Computed values

Formula & Space group & System & Theory & Remark & Result \\
\hline
monoclinic As4Ge2Sr3 (010) surface & P21/c, No. 14 & terminated by Sr2As over As & r2SCAN+rVV10 & - & E_SS − E_V (filled surface states) 0.12 eV; direction-averaged surface stress (tensile positive) 0.7 N/m \\
rutile GeO2 & - & hydrogen interstitial next to a silicon atom occupying a germanium lattice site & r²SCAN & - & binding energy ((Si_Ge-H_i)^{+} formed from Si_Ge^{0} + H_i^{+}, > 0 is attractive) 0.13 eV \\
rhombohedral B6CaO18Sr6Zr & R-3, No. 148 & holmium atom occupying a calcium lattice site, growth conditions giving the lowest defect formation energy & r2SCAN with HSE06 band edges & further charges may be stable & defect formation energy at mid-gap -0.75 eV \\
Ba4MgSi2N6 & Fddd & Si vacancy & r2SCAN with HSE06 band edges & - & unpaired electron number in the q = +2 state 0.00; unpaired electron number in the q = +1 state 1; unpaired electron number in the q = -1 state 1; unpaired electron number in the q = -2 state 0.00; unpaired electron number in the q = -3 state 1; unpaired electron number in the q = -4 state 0.00 \\
4H-CSi & - & nitrogen hopping between interstitial positions, charge state -1 & RPA+ on r2SCAN's orbitals & this method missed its lab check & energy barrier for diffusion within the (0 0 1) plane 2.52 eV \\
Ag2SnTe2S & Cmc21 & Ag vacancy & HSE & - & trap level E_t − E_v (0/-) 0.07 eV; trap depth E_c − E_t (0/-) 0.52 eV \\
columbite-type MgV2O6 & Pbcn & Al on Mg's site, in the growth that favours it most & r2SCAN with HSE06 band edges & further charges may be stable & defect formation energy at the valence band maximum (q = +1) -1.99 eV; defect formation energy at the valence band maximum (q = 0) 0.90 eV \\
monoclinic MgTe3Zn2 & Cc, No. 9 & zinc-on-magnesium antisite defect, growth conditions giving the lowest defect formation energy & r2SCAN+rVV10 with HSE06 band edges & - & defect formation energy at the valence band maximum (q = 0) -0.04 eV \\